Compound, Space group, Method, Result
tetragonal V₄WMo₄, I4/mmm, r2SCAN meta-GGA, interband contribution to ε2 at 3 eV 22; interband contribution to ε2 at 5 eV 16
orthorhombic Fe₂Pt₅Ge, Pbam, r2SCAN meta-GGA, mean Bader effective charge QB of Fe 0.94 e; mean Bader effective charge QB of Pt -0.52 e; mean Bader effective charge QB of Ge 0.73 e
tetragonal Y₂ScGa₉, P4/mmm, r2SCAN meta-GGA, Ga–Ga nearest-neighbor distance 2.89 angstrom; minimum Sc–Ga interatomic distance 2.89 angstrom; minimum Y–Ga interatomic distance 2.97 angstrom
triclinic C₂₀H₂₈N₄NiO₁₄, P1̄, r2SCAN+rVV10, minimum Ni–O interatomic distance 2.03 angstrom
monoclinic Na₂Li₂PaS₄, C2/m, r2SCAN meta-GGA, enthalpy of formation -1.6 eV/atom
orthorhombic Y₃MnO₇, C222₁, r2SCAN+U, effective mass of electrons 1.90 m₀
trigonal ZrGe₂O₆, P3̄1m, r2SCAN meta-GGA, DOS effective mass md* of the conduction band 4.8 m₀; 300 K effective density of conduction-band states NC 2.6e+20 cm^-3; energy separation to the next conduction band 0.00 eV; hole mass 2.3 m₀; mh* (DOS) 9.6 m₀; VB effective density of states at 300 K 7.5e+20 cm^-3
cubic NdIrSi, P2₁3, r2SCAN meta-GGA, unscreened plasma frequency 2.65 eV; root mean square (RMS) electron velocity on the Fermi surface 4.62 ×10⁵ m/s; λ × ρ0 32.9 ×10⁻¹⁶ Ω m²
Mn3B, I-4, r2SCAN meta-GGA, N(EF) 0.46 per eV per atom
TlFeP3O9, P1, r2SCAN+U, enthalpy of formation -2.2 eV/atom
tetragonal Sc₄Pt₅In, P4/mmm, r2SCAN meta-GGA, wavelength of the reflectance dip 410 nm; reflectivity at the dip 25 %
Pb4Zr3TiO12, I4mm, GW (G₀W₀@r2SCAN), quasiparticle renormalization factor Z at the VBM 0.77; quasiparticle weight at the conduction band minimum 0.83; calculated band gap with SOC 3.52 eV
orthorhombic MgAu₂Al₂, Pmmn, r2SCAN meta-GGA, interband contribution to ε2 at 0.5 eV 31; interband contribution to ε2 at 0.75 eV 31; interband contribution to ε2 at 1 eV 23; interband contribution to ε2 at 1.25 eV 19; interband contribution to ε2 at 1.5 eV 18; interband contribution to ε2 at 2 eV 18
orthorhombic BaInAsO, Pmc2₁, HSE06 hybrid DFT, calculated smallest valence-to-conduction band separation at the same k-point 1.50 eV; calculated band gap with SOC 1.07 eV
Th6Mn23-type Lu₆Fe₂₃, -, r2SCAN meta-GGA, m(Lu) -0.30 μ_B
trigonal LaCrTeO₆, P3̄1c, HSE06 hybrid DFT, calculated smallest valence-to-conduction band separation at the same k-point 4.58 eV; calculated band gap with SOC 4.50 eV
monoclinic Au₅In₂Al, Cm, r2SCAN meta-GGA, V/N 20 Å^3/atom
hexagonal Ti₄PN₃, P6₃/mmc, r2SCAN meta-GGA, enthalpy of formation -1.7 eV/atom
monoclinic C₆H₆IKO₄S, P2₁/c, r2SCAN+rVV10, electron effective mass along the c axis 3.3 m₀; effective mass of electrons along the crystallographic b axis 5.2 m₀
Sc3NiGa3Sn2, P-62m, r2SCAN meta-GGA, per-atom electron population of the occupied Sc(3d) states 1.9; occupied Sc 3d band centre relative to EF -2.09 eV; per-atom electron population of the occupied Ni(3d) states 8.8; occupied Ni 3d band centre relative to EF -2.39 eV; per-atom electron population of the occupied Ga(4s) states 1.1; occupied Ga 4s band centre relative to EF -6.93 eV
cubic Ta₃Ni₂₀B₆, Fm3̄m, r2SCAN meta-GGA, bare Drude plasma energy 2.44 eV; lowest plasmon energy 20.63 eV; solar energy absorption of an opaque layer 42 %; visible light transmittance of a 10 nm film 19 %; average interband contribution to Im(ε) in the 800–2500 nm range 43
Y6C2AsSe3, C2/m, r2SCAN meta-GGA, interband contribution to ε2 at 3 eV 5.3; interband contribution to ε2 at 5 eV 8.1
tetragonal Sr₂CuAg₃Sn₄, P4̄m2, r2SCAN meta-GGA, DOS at the Fermi level (SOC included) 0.39 per eV per atom
rhombohedral AcAmN₂, R3̄m, r2SCAN meta-GGA, bare Drude plasma energy 2.48 eV; lowest of the three principal unscreened plasma energies 1.54 eV; lowest plasmon energy 12.40 eV; solar energy absorption of an opaque layer 66 %; visible light transmittance of a 10 nm film 48 %; width of the hyperbolic region 0.00 eV
tetragonal Ba₄SnF₁₀, I4/m, r2SCAN meta-GGA, elastic constant C16 0.5 GPa
rhombohedral Cu₃Pd₃Te₈, R3̄m, r2SCAN+rVV10, minimum Cu–Te interatomic distance 2.53 angstrom; minimum Pd–Te interatomic distance 2.70 angstrom
monoclinic Na₃NpGe₂Te₆, C2/m, r2SCAN+rVV10, mean Bader effective charge QB of Na 0.84 e; mean Bader effective charge QB of Np 1.68 e; mean Bader effective charge QB of Ge 0.54 e; mean Bader effective charge QB of Te -0.88 e
tetragonal CaLa₃Zn₂, P4/mmm, r2SCAN meta-GGA, partial DOS of Ca 3d states at EF per eV and Ca atom 0.29; partial DOS of La 5d states at EF per eV and La atom 0.95; partial DOS of La 4f states at EF per eV and La atom 0.068; partial DOS of Zn 3d states at EF per eV and Zn atom 0.015
orthorhombic ScTaC, Pmmn, r2SCAN meta-GGA, principal component of the electric field gradient at the scandium site 2.69 ×10²¹ V/m²; (Vxx − Vyy)/Vzz at the Sc site 0.45; absolute value of eQV_zz/h at the scandium nucleus 14.3 MHz; highest ν_NQR(Sc) 3.00 MHz; principal component of the electric field gradient at the tantalum site -29.6 ×10²¹ V/m²; (Vxx − Vyy)/Vzz at the Ta site 0.13
LaNiRhB2C, I-4m2, r2SCAN meta-GGA, reflectance at 450 nm 52 %; reflectance at 550 nm 49 %; reflectance at 633 nm 48 %; reflectance at 650 nm 49 %
hexagonal NbMoS₄, P6̄m2, r2SCAN meta-GGA, site-averaged Nb spin moment (incl. induced contributions) 1.27 μ_B
orthorhombic MgAg₂, Cmcm, r2SCAN meta-GGA, mean Bader effective charge QB of Mg 1.56 e; mean Bader effective charge QB of Ag -0.78 e